* clean molybdenum (110) versus OH-terminated amorphous TiO2 (4.1 OH/nm²), initial uptake of bis(ethylbenzene)molybdenum with no inhibitor, under 10 Pa of precursor: transition-state theory on r²SCAN+rVV10 (no better than guessing on published processes) (remark: this method missed its lab check on sticking probabilities; first steps on ideal surfaces, not a film's selectivity; one patch of a glass that a learned potential made; the limits are for a further step that takes 1 s or no time; this approach missed its lab check on selectivity; uptake on Mo(110) may be too high; uptake on TiO2 may be too low) lower limit of log10 r_uptake(Mo(110)) − log10 r_uptake(TiO2) at 250 °C 0.0, lower limit of log10 r_uptake(Mo(110)) − log10 r_uptake(TiO2) at 350 °C 4.8, upper limit of log10(R_Mo(110)/R_TiO2) for uptake at 250 °C 7.8, upper limit of log10(R_Mo(110)/R_TiO2) for uptake at 350 °C 9.7